DFT results

[HSEsol] α-quartz silica, point defect Be_Si, ground-state configuration in each charge state (remark: not checked against measurements): relaxation volume (charge -1, Fermi level at the valence band top) = 4.5 Å³, relaxation volume (charge -1, Fermi level at the conduction band bottom) = -12.2 Å³
[BEEF-vdW on rescaled rev-vdW-DF2 geometries] adsorbed S atom on RuAl(100) with Al termination, sulfur coverage of 1.4 nm⁻², most stable position (remark: the same calculation in rev-vdW-DF2 missed its lab check on pure metals): adsorption energy (S taken from gaseous H2S minus H2, negative if exothermic) = -1.77 eV
[r2SCAN+rVV10] bare α-Al2O3(0001), etch step *OH + *OH → *O + H2O(g) (H2O forming from OH and a neighbouring OH; once the site has reacted with 2 HBr), 1.37 nm² cell (remark: not checked against measurements; the initial surface may have a lower form; the product is barely a minimum): reverse barrier (from the adsorbed products) = 0.03 eV
[rev-vdW-DF2//r2SCAN+rVV10] clean (0001) facet of Ru, reaction Hf(NEtMe)4 → C12H31HfN4* + H* (by C-H scission; Hf(NEtMe)4 = tetrakis(ethylmethylamido)hafnium) at a full inhibitor layer of acetic acid (bound by AcOH → C2H3O2* + ½ H2; 7.6 per nm²), less one molecule per cell,, surface cell area 1.57 nm² (remark: not checked against measurements): transition-state energy (relative to the separated reactants) = 0.70 eV, activation barrier (from the adsorbed state) = 1.30 eV, shift of the transition-state energy by the inhibitor (inhibited less uninhibited surface, each at its best site) = 3.41 eV, reaction energy (from the separated reactants to the adsorbed products) = 0.60 eV
[ωB97M-V//PBE0-D3(BJ)] gas-phase reaction Cr(CO)3 → Cr(CO)2 + CO (remark: this method missed its lab check; a ground state's spin is unsure): bond dissociation enthalpy at 298 K = 114.6 kJ/mol, Gibbs energy of reaction at 298 K and 1 bar = 76 kJ/mol, Gibbs energy of reaction at 500 K and 1 bar = 50 kJ/mol, Gibbs energy of reaction at 700 K and 1 bar = 23 kJ/mol
[ωB97M-V//r2SCAN+rVV10 with a CCSD(T) cluster correction] Si(100)-(2×1):H with one H on each dimer atom, etch step (*Si)2(*SiH)SiF + HF(g) + HF(g) → (*Si)2SiF2 + *SiH2 + HF(g) (HF breaking the Si-Si dimer bond, with a second HF as the proton's relay), 1.18 nm² supercell (remark: not checked against measurements; other bonds change too): reaction energy (from the separated reactants to the adsorbed products, before desorption) = 0.26 eV
[transition-state theory on rev-vdW-DF2//r2SCAN+rVV10] clean TiSi₂(001) with the C54 structure, reaction Hf(NMe2)4 → Hf(NMe2)3* + NMe2* (Hf(NMe2)4 = tetrakis(dimethylamido)hafnium) at a full inhibitor layer of bis(dimethylamino)dimethylsilane (bound by SiMe2(NMe2)2 → SiC4H12N* + C2H6N*; 1.3 per nm²), in-plane cell area 1.57 nm², pressure of the gas 10 Pa (remark: not checked against measurements; a product has no bond to the surface, and might desorb; the inhibitors move aside, over an unknown barrier; the product can fall back, so it assumes a further step that takes 1 s; the slab has a lower form; with estimated vibrations): log10 of the net rate per site in s⁻¹, ignoring competing reactions (150 °C) = -41.9, log10 of the net rate per site in s⁻¹, ignoring competing reactions (250 °C) = -37.5, log10 of the net rate per site in s⁻¹, ignoring competing reactions (350 °C) = -34.5
[ωB97M-V//ωB97X-D3(BJ)] gas-phase reaction H2O + Si(NH2)4 → NH3 + Si(OH)(NH2)3, second reactant: a molecular model of an amino group; surface modeled: silicon nitride: Eckart tunneling factor at the highest transition state (100 °C) = 2, Eckart tunneling factor at the highest transition state (200 °C) = 1.5, Eckart tunneling factor at the highest transition state (300 °C) = 1.3, Eckart tunneling factor at the highest transition state (400 °C) = 1.2
[r2SCAN ΔSCF] 2H-WSe2 in P63/mmc, Ti on W's site, 2H polytype, at the measured lattice, charge 0, atom: W with 6 Se at 2.51 to 2.53 Å, 3.3 Å from the defect (remark: such values missed their lab check, which had only other elements; the ground state's spin is unsure): core-level W 4f binding-energy shift (relative to the perfect crystal) = -0.25 eV, initial-state part of the W 4f shift (relative to the perfect crystal) = -0.16 eV, final-state (screening) part of the W 4f shift (relative to the perfect crystal) = -0.09 eV
[r²SCAN] NiSi in Pnma, Pd on Si's site: relaxation volume (192-site supercell) = 3.3 Å³, distance from the defect atom to the nearest Ni atom = 2.49 Å, displacement of the Pd defect atom from the center of its site = 0.13 Å, Bader charge of the Pd defect atom = -0.40 e
[r2SCAN+rVV10] OH adsorbed on hydroxylated bixbyite Y2O3(111), with 3.1 bridging OH per nm², coverage 0.52 per nm², intact (remark: the gap nearly closes, so it's sensitive to the cell and method): net Bader charge on the adsorbate = -0.81 e, vacuum level shift on adsorption = 0.05 eV, magnitude of the adsorbate's Hirshfeld spin moment = 0.00 μB
[ωB97M-V//ωB97X-D3(BJ)] gas-phase dissociative ionization e⁻ + AlMe(NMe2) → AlMe + NMe2⁺ + 2 e⁻ (remark: not checked against measurements; a ground state's spin is unsure; the ion is taken intact, though it has a lower isomer): thermochemical threshold energy at 0 K = 11.03 eV
[HSE06 + Boltzmann transport with a constant mean free path] monoclinic YCBr in C2/m, #12, r²SCAN geometry, b < a < c setting (remark: the same calculation in r2SCAN missed its lab check; without dispersion, so weakly bound layers or chains may lie too far apart; so anisotropic that a polycrystal's value can lie far from the mean; numerically unsure, as it hardly conducts in one direction): apparent carrier density from the size of the mean Hall coefficient at 295 K = 1.06 ×10²² cm⁻³
[optB88-vdW on rev-vdW-DF2 geometries] clean Co(0001) single-crystal surface, ordered monolayer of the sulfonic acid C8H18O3S (R-SO3H → RSO3* + ½ H2, R = octyl), coverage 3.17 molecules nm⁻², 1 per surface cell (remark: not checked against measurements; uncertain by about 0.2 μB): change in the ferromagnetic slab's spin moment on coating = 0.0 μB per molecule
[r²SCAN] monoclinic ZrO2 in P21/c, Ti on Zr's site next to interstitial O, charge +2, C1 symmetry, atom: the defect's O, with 2 O, 1 Ti and 1 Zr as neighbours: single-atom (Einstein) wavenumber (stiffest axis, with all other atoms held) = 644 cm-1, single-atom (Einstein) wavenumber (middle axis, with all other atoms held) = 513 cm-1, single-atom (Einstein) wavenumber (softest axis, with all other atoms held) = 286 cm-1
[HSE06+rVV10 on r2SCAN+rVV10 geometries] single Pt atom on freestanding graphene with a divacancy whose 4 edge carbons each bind a single H (remark: the same calculation in r2SCAN+rVV10 missed its lab check; a lower state that displaces an atom of the sheet isn't counted): binding energy (at its deepest site, against the free atom, positive if bound) = 2.56 eV, energy relative to an adatom on the pristine sheet (at its deepest site) = -0.97 eV
[HSE06 on r2SCAN geometries] amorphous InGaO_x (In/Ga = 3/1), O atom (bonded to 4 In; to 3 In without the defect; 3.30 Å from the defect) at interstitial H (charge +1; as a hydroxyl; nearest metals In at 2.7 Å, In at 2.8 Å, In at 2.8 Å, Ga at 3.0 Å and In at 3.2 Å) (remark: such values missed their lab check; a learned potential made the glass; includes a lasting rearrangement of the glass): quadrupole coupling C_Q of ¹⁷O = 2.80 MHz
[r2SCAN on r2SCAN+rVV10 geometries] vacuum-separated Hf₀.₅Zr₀.₅O₂ (101) slab containing 6 cation planes and constructed from the non-centrosymmetric orthorhombic structure (space group Pca2_1), clean slab, c as the polar axis, Hf layers alternating with Zr layers (remark: not checked against measurements): energy of the crystal that it was cut from relative to the bulk monoclinic (P21/c) phase = 54.6 meV per cation, vacuum level at the polarization's positive face minus that at its negative face = -0.90 eV
[ωB97M-V/C-PCM//B3LYP-D4 with no outer waters] the aqueous equilibrium [Ni(H2O)6]²⁺ + C2F3O2⁻ ⇌ [Ni(C2F3O2)(H2O)5]⁺ + H2O, ligand, in any protonation state: trifluoroacetate (remark: the same calculation in ωB97M-V/SMD missed its lab check): log10 of the binding constant at 25 °C = 6.8
[PBEsol on r2SCAN+rVV10 geometries] Ba₃Ti₂O₇ (Ruddlesden-Popper), (001) film at +2% biaxial strain, space group Fmm2, the ideal Ruddlesden-Popper cell's axes a ≤ b (remark: not checked against measurements): mean Born effective charge of Ba along a = 2.72 e, mean Born effective charge of Ba along b = 2.72 e, mean Born effective charge of Ba along c = 2.87 e, mean Born effective charge of Ti along a = 5.55 e, mean Born effective charge of Ti along b = 5.55 e, mean Born effective charge of Ti along c = 5.56 e
[ωB97M-V//ωB97X-D3(BJ)] the gas-phase dissociation Al(CH2tBu)Cl2⁻ → AlCl2 + CH2tBu⁻ (remark: not checked against measurements): dissociation energy at 0 K = 4.15 eV
[r2SCAN + transition-state theory with a kT/h prefactor] near-interface Si dangling bond (back bonds: 2 N, 1 O) in Si₄O₅N₂ on Si(001), 4.1 Å into the amorphous Si4O5N2 from interface 1, total charge 0, reaction: Si-H → bare Si + H on a nearby anion (remark: one path at one site in one model; an end point may not be fully relaxed; more than one step, with one saddle converged; not checked against measurements): log10 of the zero-point-corrected reverse rate per second (at 125 °C) = -1.7, log10 of the zero-point-corrected reverse rate per second (at 400 °C) = 4.5
[HSE06] wurtzite cadmium sulfide, point defect Cᵢ (remark: a lower state may be missing; a charge may not be stable; this method missed its lab check): transition level above valence band (+4/+3) = 0.16 eV, transition level below conduction band (+4/+3) = 2.06 eV
[ωB97M-V/SMD//B3LYP-D4] the transition state in the aqueous cleavage of the In-O bond of In(OH)2(H2O)-OIn(OH)2(H2O) (a cluster model of In2O3) by water, 3 further explicit waters, in pure water, hydrolysis; at this point: In-O breaks: In-O Wiberg bond order (bond to the leaving group) = 0.08, intrinsic atomic orbital charge on the central In = 1.60 e, intrinsic atomic orbital charge on the leaving O = -0.92 e